{"formula": "Mo45Si30C25 with an amorphous structure", "case": "amorphized by a melt-quench cycle", "xc": "PBEsol", "remark": "some light atoms bonded to each other; a learned potential made the glass", "density of states at the Fermi level [states/(eV atom)]": 0.48}